NiSc4N4H (No. 71) was studied in r2SCAN, where its formation energy equals -1.71 eV/atom. Within r2SCAN, the (111) face of BeGaAlO4 (No. 62) is found to have a surface energy of 1.84 J/m2. Within r2SCAN, HgVO3 (P-1) is found to have a bulk modulus of 38 GPa. NaBe6Al4SbO15 (No. 160) was studied in r2SCAN, where its volume equals 8.7 Å³/atom. Hf2Pt2InSb (I-42d) was studied in Meep, on r2SCAN with the gap of HSE06, where its wire-grid extinction ratio at 365 nm equals 48.9 dB and its wire-grid transmittance at 365 nm equals 60 %. Within r2SCAN+rVV10, KBe4AlAsP3 (No. 44) is found to have a formation energy of -0.44 eV/atom. Nb2V4O9 (No. 2) was studied in r2SCAN+U, where its formation energy equals -2.59 eV/atom. TmCuTe2 (No. 10) was studied in r2SCAN, where its shear modulus equals 23 GPa and its Young's modulus equals 60 GPa. Ti9Ge5Si2 (I-42m) was studied in PBEsol, where its volume equals 15.2 Å³/atom. Within Boltzmann equation in PET-MAD, on a structure that the potential relaxed and DFT didn't, KNa5V2O2S6 (No. 4) (temperature: 300) is found to have a mean width of the phonons, as a share of their frequency, at 300 K by the Boltzmann equation in a learned potential of 10.35 %. Within r2SCAN+U, Ag2NiPdO4 (No. 10) is found to have a computed band gap of 0.00 eV. Within r2SCAN, the (111) face of CsNbO2F2 (No. 7) is found to have a surface energy of 0.48 J/m2. Within r2SCAN, AcAl2N3 (No. 36) is found to have a hydrostatic piezoelectric coefficient of 3.4 pC/N, a least principal strain coefficient in a field along the polar axis of 0.2 pC/N, a largest piezoelectric shear coefficient of 15.5 pC/N and a largest coupling of a shear thickness vibration of 8.7 %. Within r2SCAN+rVV10, SrGa2Ge2As2 (No. 166) is found to have a net magnetic moment of 0.00 μB/atom. Ba4Ge4O11 (No. 26) was studied in r2SCAN, where its net magnetic moment equals 0.00 μB/atom. Within r2SCAN, the (331) face of Hf3TaNi2 (No. 227) (no spin) is found to have a surface energy of 2.33 J/m2.